We ran optB88-vdW//rev-vdW-DF2 on SiCl3OH* dissociation into SiCl2OH* and Cl* on Si-terminated Mo3Si(110) with 11.8 preadsorbed O atoms per nm² (surface cell area 1.35 nm²) (remark: not checked against measurements; the surface itself rearranges; it may split as it lands; the layer rearranges into a lower form than its reference; the layer has a lower arrangement that the search missed) and found that its reaction energy for separately adsorbed reactants and products is 0.06 eV. We ran r²SCAN+rVV10//rev-vdW-DF2 on the CHNH–H bond-breaking step CHNH2* → CHNH* + H* on Al-terminated D023-ZrAl3(110) (remark: not checked against measurements) and found that its reaction energy for separately adsorbed reactants and products is -0.53 eV. When the reaction Si2H6* → SiH3SiH2* + H* on Si-terminated NiSi2(111) precovered with 5.2 CH2CHCH2 per nm² (1.15 nm² cell) is calculated with r²SCAN+rVV10//rev-vdW-DF2 (remark: not checked against measurements; the surface itself rearranges; the layer rearranges into a lower form than its reference; the layer rearranges into a higher form than its reference, and a lower one may exist; the layer has a lower arrangement that the search missed; the search may have missed a lower arrangement of the layer), the reaction energy for separately adsorbed reactants and products is -0.36 eV. We ran RPBE//rev-vdW-DF2 on the reaction CH3OH* → CH3* + OH* on Ru(10-15) precovered with 0.6 cymene per nm² (1.69 nm² cell, cymene: p-cymene) (remark: not checked against measurements; the search may have missed a lower arrangement of the layer) and found that its reaction energy for separately adsorbed reactants and products is -1.19 eV. When the reaction GeH2* → Ge* + H2(g) (elimination from an adsorbed fragment; the group's H leaves with one of its own H atoms) bridging the two atoms of one dimer (Ge and Ge) on otherwise H-covered Ge(001)-2×1 (2.56 nm² cell) is calculated with HSE06-D3(BJ)//r²SCAN+rVV10 (remark: not checked against measurements; the surface rearranged as it relaxed), the E_rxn to fully separated products is 0.69 eV, the reaction energy with products still adsorbed is 0.63 eV and the ΔE_des of the gaseous product is 0.06 eV. We ran r²SCAN+rVV10//rev-vdW-DF2 on CH2N* → CH2* + N* on Si/Ti-terminated Ti5Si3(0001) (remark: not checked against measurements; run without spin, with rev-vdW-DF2's change with spin added; the program warned about an electronic state; an adsorbed atom has sunk below the surface) and found that its reaction energy for separately adsorbed reactants and products is -2.97 eV. When MoF6* + SiCl3* → MoF5* + SiCl3F* on the Mo/Si-terminated tetragonal MoSi2(110) surface is calculated with optB88-vdW//rev-vdW-DF2 (remark: this method puts whole depositions too far uphill), the reaction energy for separately adsorbed reactants and products is -2.07 eV. When the reaction Si-CH3 + CH3OH → Si-OCH3 + CH4 of one molecule with one Si-CH3 bond in OSG network (SiCOH) of composition Si22C22O33H66 with as many CH3 groups as silicon atoms (1.84 Å bond selected for a low-energy activated complex, first shell of 3 O and 1 C for the attacked Si, 3 H and 1 Si for the leaving C, Si–C–neighbor angles 111°, 111°, 112°) is calculated with r²SCAN+rVV10 (remark: this method missed its lab check on reaction energies; the glass is a bond-switching model), the energy of reaction (referenced to the free gas and pristine glass, with the byproduct desorbed to the gas phase, negative when favorable) is -1.23 eV. We ran ωB97M-V//r²SCAN+rVV10 on the etch step (*Cl)(*SH)2ZnCl → the surface without it + ZnCl2(g) (ZnCl2 leaving; once the site has reacted with 2 HCl) on clean ZnS(110) in the B3 (zinc-blende) structure (1.22 nm² surface cell) (remark: not checked against measurements) and found that its energy of reaction with the products at infinite separation is 1.13 eV. We ran RPBE//rev-vdW-DF2 on dissociation of adsorbed CHNH2 into CHNH* and H* on Al-terminated Ni2Al3(10-11) (remark: not checked against measurements) and found that its reaction energy for separately adsorbed reactants and products is -0.59 eV. When the reaction Si-O + H2S → Si-SH + H-O of one molecule with one Si-O bond in organosilicate glass (SiCOH) with 25% of its bridges as Si-CH2-Si (Si32C16O48H32 model) (at a typical Si–O–Si linkage of 133°, breaking bond 1.62 Å, target Si bonded to 3 O and 1 C, leaving O to 2 Si) is calculated with PBE0-D3(BJ) on r²SCAN+rVV10 geometries (remark: the same calculation in r2SCAN+rVV10 missed its lab check on reaction energies; the glass is a bond-switching model; the attacked bond doesn't fully break), the ΔrE relative to the infinitely separated molecule and glass, negative if exoergic is 1.68 eV. We ran HSE06-D3(BJ)//r²SCAN+rVV10 with a ωB97M-V cluster correction on the etch step (*Ge)GeF3 + F(g) → *Ge• + GeF4(g) (F• breaking the last Ge-Ge back bond; once the site has reacted with 2 F2) on Si0.5Ge0.5(100) 2×1 with a single F bonded to each dimer atom (1.22 nm² surface cell) (remark: not checked against measurements; one random arrangement of the alloy; other bonds change too) and found that its E_rxn, isolated reactants to isolated products is -2.70 eV, its energy of the adsorbed product state with respect to the separated reactants is -3.24 eV and its energy change on desorption of the gaseous product is 0.55 eV. We ran rev-vdW-DF2//r²SCAN+rVV10 on the etch step *TaF4 + *F → TaF5(g) (the Ta is an adatom, and takes F from the terrace) on Ta(110) whose terrace holds 0.8 F atoms per nm² (1.23 nm² surface cell) (remark: not checked against measurements) and found that its reaction energy to the most stable adsorbed product state found is 1.17 eV. When the reaction Al(CH3CH(CH2)CH3)(Cp)* → Al(CH3CH(CH2)CH3)* + (Cp)* on Al/Ru-terminated RuAl(110) is calculated with r²SCAN+rVV10//rev-vdW-DF2 (remark: this method puts whole depositions too far uphill; an adsorbate's ring lies on the surface, and has nearly left its metal; the slab's lower magnetic state isn't used), the reaction energy for separately adsorbed reactants and products is -0.55 eV. We ran RPBE//rev-vdW-DF2 on the reaction CF3C(O)CC(CF3)O* → CC(CF3)O* + CF3CO* on Ir(100) (remark: not checked against measurements) and found that its reaction energy for separately adsorbed reactants and products is -0.41 eV. When the reaction Si-H* + SiH3Me → Si-SiH2Me* + H2 (ligand exchange on a hydrogen-ended surface) on hydrogen-passivated Si(100)-2×1 surface with one H bonded to each dimer Si atom (1.18 nm² supercell) is calculated with r²SCAN+rVV10 (remark: not checked against measurements; a state may be no true minimum), the pre-desorption reaction energy E_rxn (vs. separated reactants) is -0.24 eV and the energy required to desorb the gaseous product is 0.04 eV. We ran r²SCAN+rVV10//rev-vdW-DF2 on SiH2I2* dissociation into SiH2I* and I* on Si-terminated TaSi2(10-12) with 9.2 preadsorbed Cl atoms per nm² (surface cell area 1.53 nm²) (remark: not checked against measurements; the surface itself rearranges; the layer rearranges into a lower form than its reference; it may split as it lands; the layer rearranges into a higher form than its reference, and a lower one may exist; the layer has a lower arrangement that the search missed; may include a further rebuilding of the surface; the layer is metastable) and found that its reaction energy for separately adsorbed reactants and products is 1.48 eV. We ran optB88-vdW//rev-vdW-DF2 on decomposition of Al(Me-amd)* to Al* and Me-amd* on cobalt (0001) (Me-amd: N,N'-dimethylacetamidinate) (remark: this method puts whole depositions too far uphill) and found that its reaction energy for separately adsorbed reactants and products is 0.87 eV. We ran RPBE//rev-vdW-DF2 on the splitting of surface-bound Ta(CH3)2(NH3)Cl2 into surface-bound Ta(CH3)(NH3)Cl2 and CH3 on the nitrogen-terminated (10-11) face of the epsilon phase of TaN (remark: this method puts whole depositions too far uphill) and found that its reaction energy for separately adsorbed reactants and products is -0.80 eV. We ran RPBE//rev-vdW-DF2 on the reaction Ni(dmap)2* + H* → Ni(dmap)* + Hdmap* on Al-terminated NiAl(100) (Hdmap: 1-dimethylamino-2-propanol, dmap: 1-dimethylamino-2-propoxide) (remark: this method puts whole depositions too far uphill; a bond is so stretched that an adsorbate may be little more than its pieces) and found that its reaction energy for separately adsorbed reactants and products is 0.45 eV. When the surface reaction SiH2I2(ad) → SiH2I(ad) + I(ad) on the Si termination of tetragonal WSi2(112) in the presence of preadsorbed Si (14.5 atoms per nm²) (surface cell area 1.24 nm²) is calculated with optB88-vdW//rev-vdW-DF2 (remark: not checked against measurements; the surface itself rearranges; the layer rearranges into a lower form than its reference; an adsorbed state may be short-lived; the search may have missed a lower arrangement of the layer), the reaction energy for separately adsorbed reactants and products is -1.27 eV. We ran rev-vdW-DF2 on the reaction Rh(EtCp)(chd)* → Rh(chd)* + (EtCp)* on Rh(100) (chd: 1,3-cyclohexadiene) (remark: this method puts whole depositions too far uphill) and found that its reaction energy for separately adsorbed reactants and products is -2.87 eV. We ran r²SCAN+rVV10 on the reaction Si-O + H2 → Si-H + H-O of one molecule with one Si-O bond in amorphous ZrSiO4 (at one 1.65 Å bond picked as typical, with the attacked Si bonded to 4 O, and the leaving O to 1 Si and 2 Zr at angles of 98° and 139° to the bond) (remark: this method missed its lab check on reaction energies; a learned potential made the glass; the search is unsure in glasses with a metal; the attacked bond doesn't fully break) and found that its ΔrE relative to the infinitely separated molecule and glass, negative if exoergic is 1.81 eV. When CH2CCHNCH2* dissociating to CH2CCHNCH* + H* on Al/Cu-terminated θ-CuAl2(101) is calculated with rev-vdW-DF2 (remark: not checked against measurements), the reaction energy for separately adsorbed reactants and products is 0.49 eV.